DFT results

Compound  Space group  Case  Method  Remark  Result
GeSi₅  P3m1  at 0.5 GPa  HSE  -  theoretical electronic band gap 1.12 eV
InAl4NAs4  Imm2  -  HSE  -  theoretical electronic band gap 1.34 eV
NaLuPo₂  R3̄m  +2.4% uniaxial strain along [11-20], other dimensions held  r²SCAN  -  mean nearest-neighbour (NN) spacing 3.169 angstrom; shortest Lu–X distance (X in the first shell) 3.124 angstrom; first-shell Lu bond distance (max.) 3.152 angstrom
KHI2  I4/mcm  +3% biaxial strain in the (001) plane  vdW-DF3-opt1  -  lowest q = 0 optical phonon frequency ν_opt (minus sign if imaginary) 31.92 cm-1
MgMnPt4Au2N2  I4/mmm  -  GGA-PBEsol  not the ground state; without LO-TO splitting  highest optical phonon frequency at Γ 605 cm-1
Y₅Te  P4/mmm  -  GGA-PBEsol  -  formation enthalpy -0.39 eV/atom
CuAl₃  C2/m  -  HSE12s+SOC  -  density of states within about 0.2 eV of the Fermi energy 0.298 states/eV per atom; mean Fermi speed 12.63 10⁵ m/s
AgAuN₄Te₂  P1̄  +1.5% uniaxial strain along [010]  optB88-vdW  -  lowest q = 0 optical phonon frequency ν_opt (minus sign if imaginary) 17.69 cm-1